| formula | space group | system | functional | remark | result |
|---|---|---|---|---|---|
| Ag2GaBO4 | I-4 | +1.5% biaxial strain in the (001) plane | r2SCAN | - | lowest optical-branch frequency at the BZ center (negative for an imaginary mode) 64.99 cm⁻¹ |
| ZrMn₂O₆ | P-31m | at a pressure of 10 GPa | PBEsol | not the ground state | lowest optical-branch frequency at the BZ center (negative for an imaginary mode) 199.0 cm⁻¹ |
| NaLaIn₂Cl₆ | R3 | - | r2SCAN | - | lowest optical-branch frequency at the BZ center (negative for an imaginary mode) 30.84 cm⁻¹; average ε∞ 3.259; polarization-averaged long-wavelength refractive index 1.805; optical birefringence (extraordinary minus ordinary) -0.013 |
| gamma-cesium lead iodide | Pnma | - | r2SCAN | - | lowest optical-branch frequency at the BZ center (negative for an imaginary mode) 16.64 cm⁻¹ |
| MgTa₂Ti | P4/mmm | - | MACE-MPA-0 (machine-learned potential) | - | lowest optical-branch frequency at the BZ center (negative for an imaginary mode) 64.48 cm⁻¹ |
| Na₄H₂O₂BrCl | Pm | uniaxial strain ε = -1% along [010] | HSE06 | - | lowest optical-branch frequency at the BZ center (negative for an imaginary mode) 65.65 cm⁻¹ |
| BS | Fmm2 | - | HSE06+D3 | - | lowest optical-branch frequency at the BZ center (negative for an imaginary mode) 201.2 cm⁻¹ |
| Ga₆Se₅S | P3m1 | at a pressure of 3 GPa | MACE-MPA-0+D3(BJ) (machine-learned potential) | - | lowest optical-branch frequency at the BZ center (negative for an imaginary mode) 16.46 cm⁻¹ |
| ScTiNi₄Al₂ | P4/mmm | - | LDA | - | lowest optical-branch frequency at the BZ center (negative for an imaginary mode) 116.3 cm⁻¹ |
| BaLa₂O₃ | P-3m1 | - | AM05 | - | lowest optical-branch frequency at the BZ center (negative for an imaginary mode) 84.68 cm⁻¹ |
| CuAu2In4 | R-3m | - | PET-OMat-S (machine-learned potential) | - | lowest optical-branch frequency at the BZ center (negative for an imaginary mode) 43.66 cm⁻¹ |
| InVO₄ (indium vanadate) | I4₁/a | lattice parameters set to ScVO₄ values | PBEsol | - | lowest optical-branch frequency at the BZ center (negative for an imaginary mode) 138.4 cm⁻¹; average ε∞ 6.031; polarization-averaged long-wavelength refractive index 2.456; optical birefringence (extraordinary minus ordinary) -0.128 |